WRu2Cu (space group Fm-3m, #225) by DFT-r2SCAN → mass density 13.58 g/cm3, average nearest-neighbor distance 2.614 angstrom, length of lattice vector a 6.036 angstrom, mean bond length between the Ru site and its 12 nearest neighbours 2.748 angstrom
Hg7Cu (space group Fmmm, #69) by DFT-r2SCAN → mass density 13.23 g/cm3, unit cell dimension b 8.021 angstrom, unit-cell parameter c 16.20 angstrom, mean bond length between the Hg site and its 12 nearest neighbours 3.260 angstrom